Computed values

ωB97X-D3(BJ) run on gaseous Co(SiH3)(CO)3, name: tricarbonyl(silyl)cobalt finished: zero-point energy = 1.380 eV
ωB97X-D3(BJ) run on gaseous PMe2(NCO)⁺, doublet, cation of: (isocyanato)dimethylphosphine finished: zero-point energy = 2.451 eV